Within PBE0-D3(BJ)//ωB97X-D3(BJ), dissociative electron capture by Ru(OAc) to form Ru + OAc⁻ in the gas phase (remark: not checked against measurements; an atom's spin-orbit lowering may be too small) is found to have a thermochemical threshold energy at 0 K of 0.40 eV.
Within r2SCAN, an In atom (bonded to 5 O; 3.85 Å from the defect) at interstitial H (charge -1; as a hydroxyl; nearest metals Zn at 2.1 Å, In at 2.4 Å, Zn at 2.5 Å, Zn at 2.6 Å and Zn at 2.9 Å) in amorphous In-Ga-Zn-O (In:Ga:Zn = 5:1:6) (remark: such values missed their lab check, which had only other elements; a learned potential made the glass; the structure isn't a minimum in HSE06; it may ionize in a larger cell; metals trap two of the electrons, and in HSE06 such forms are almost never as stable as charge +1; includes a lasting rearrangement of the glass) is found to have a quadrupole coupling C_Q of ¹¹⁵In of 107 MHz and a field-gradient asymmetry η of 0.78.
Within r2SCAN+rVV10, a single Pt atom adsorbed on a suspended 2H-MoTe2 monolayer (remark: the same atoms are lower as another defect; not checked against measurements) is found to have a formation energy when neutral (from fcc Pt) of 2.47 eV.
Within scalar-relativistic r2SCAN, the Zr–Sb pair (neutral atoms, isolated) (lowest-energy state found, μ > 0 for Sb(δ+) polarity) is found to have a dipole moment (0.8 Å apart) of -4.40 D, a dipole moment (0.9 Å apart) of -4.77 D, a dipole moment (1 Å apart) of -5.00 D, a dipole moment (1.1 Å apart) of -4.84 D, a dipole moment (1.2 Å apart) of -3.55 D and a dipole moment (1.3 Å apart) of -1.69 D.
A recoiling Si atom in silicon (Si) (Fd-3m) (struck atom bonded to 4 Si, 144 atoms per cell, 0 K, momentum transfer along [0.03 -1 0.37], 43° off the direction to a bonded atom, Si lying 4.3 Å downrange at a lateral offset of 1.2 Å) was studied in r2SCAN molecular dynamics, where its farthest excursion of the struck atom (after a recoil of 17.2 eV) equals 4.69 Å.
Within ωB97M-V/C-PCM//B3LYP-D4, the aqueous cleavage of the Si-O bond of SiF2-O in the ring SiF2O(SiH2O)2 (a cluster model of strained SiO2) by OH⁻ (3 further explicit waters, etchant at 1 mol/L, associative path) (remark: this method missed its lab check; the change with temperature is unreliable) is found to have a log10 of the Eyring rate per bond in s⁻¹ (80 °C, 1 mol/L of etchant) of 7.0.
The N–vacancy pair (v_Ge–N_Ge) in diamond-cubic germanium (net magnetization 0 μB (q = -1), 1 μB (q = -2)) was studied in HSE06 (remark: the spin is unsure; depends on the cell's size), where its transition level above valence band (-1/-2) equals 0.44 eV and its transition level below conduction band (-1/-2) equals 0.36 eV.
copper substituting for ruthenium at the Σ7 (321)[-111] symmetric tilt grain boundary in CsCl-type RuAl (area per solute atom of 1.00 nm²) was studied in RPBE (remark: not checked against measurements), where its Rice-Wang change in the work of separation per solute atom (negative if embrittling) (solute at its most stable site on either fracture surface) equals -0.37 eV.
2,3-dimethyl-1,3-butadiene adsorbed on α-cristobalite SiO2(101) with 4.9 single silanols per nm² (molecularly adsorbed at 0.61 per nm²) was studied in HSE06-D3//r2SCAN+rVV10 (remark: the same calculation in r2SCAN+rVV10 missed its lab check), where its adsorption energy (negative if bound) equals -0.66 eV.
an isolated pair of neutral Ne and Cl atoms (lowest electronic state found) was studied in scalar-relativistic r2SCAN, where its highest occupied orbital energy (0.4 Å apart) equals -4.17 eV, its highest occupied orbital energy (0.45 Å apart) equals -4.47 eV, its highest occupied orbital energy (0.5 Å apart) equals -4.10 eV, its highest occupied orbital energy (0.6 Å apart) equals -3.97 eV, its highest occupied orbital energy (0.7 Å apart) equals -3.92 eV and its highest occupied orbital energy (0.8 Å apart) equals -3.72 eV.
an isolated pair of neutral Cl and Kr atoms (lowest electronic state found, relative to the separate atoms) was studied in scalar-relativistic PBE0 (remark: not checked against measurements), where its interaction energy (1.1 Å apart) equals 83.03 eV, its interaction energy (1.2 Å apart) equals 55.17 eV, its interaction energy (1.3 Å apart) equals 37.11 eV, its interaction energy (1.4 Å apart) equals 25.54 eV, its interaction energy (1.5 Å apart) equals 18.17 eV and its interaction energy (1.6 Å apart) equals 12.70 eV.
adsorbed H2 on a molybdenum (110) surface already covered with 1.1 ethylbenzene molecules per square nanometer (1.75 nm² cell, PhEt: ethylbenzene) was studied in RPBE//rev-vdW-DF2 (remark: the same calculation in rev-vdW-DF2 missed its lab check on clean surfaces; it may split as it lands), where its adsorption energy (negative if bound) equals -0.20 eV.